First-principles data

| crystal | space group | system | theory | remark | segregation energy (on the tighter site in the fault plane, negative if bound) [eV] |
|---|---|---|---|---|---|
| hexagonal ruthenium | P6_3/mmc | As on Ru's site at the coherent twin boundary on (10-11) | PBEsol on r2SCAN geometries | not checked against measurements | -0.824 |